formula; symmetry; system; method; remark; result
wurtzite GaN; P63mc; interstitial Rh, net spin 2 μB at charge +1 and 1 μB at charge 0; DFT-r2SCAN; -; "configuration coordinate displacement ΔQ for the +1/0 transition 11.41 amu^½ Å; largest shift in atomic position between the relaxed +1 and 0 charge states 0.94 Å"
zinc-blende SiGe; -; V_Si-B_Ge, ordered alloy, total magnetic moment 2 μB for q = -1 and 1 μB for q = -2; DFT-r2SCAN; "the spin is unsure; the pair isn't bound at some charges"; "configuration coordinate displacement ΔQ for the -1/-2 transition 2.40 amu^½ Å; largest shift in atomic position between the relaxed -1 and -2 charge states 0.13 Å"